## Al5 As3 P1 Sb1 [Imm2], -1.2% biaxial strain in the (001) plane
PET-OMat-S (machine-learned potential) results
elastic strain energy: 2.220 meV/atom
average in-plane stress (tensile positive): -1.243 GPa

## Bi2 Ge1 In2 Te7 [P-3m1]
rVV10 results
formation energy per atom: -0.20 eV per atom